Task: estimate the LDA result for PbSn3SSe2Te in #47 (remark: doubtful: the cell and its end members may not have kept one structure).
Answer: enthalpy of mixing ΔH_mix from the Pmmm end members Pb4SSe2Te and Sn4SSe2Te -4.192 meV per atom

Q: What does HSE06@PBE give for BiSbSeTe2 in #6?
A: The calculated VBM–CBM gap is 0.2 eV.

Q: What does SCAN give for the (010) surface of scotlandite (lead sulfite) (10.6 Å thick layer)?
A: The EA is 3.1 eV.

Q: What does PBEsol give for rock-salt sodium chloride in #225?
A: The a-axis length is 5.595 Å, the calculated density is 2.217 g/cc, the average distance from each atom to its closest neighbor is 2.797 Å and the min. internuclear distance is 2.797 Å.
Measurements on it find a = 5.641 Å (299 K, X-ray diffraction) and a density of 2.17 g/cm³ (rock salt).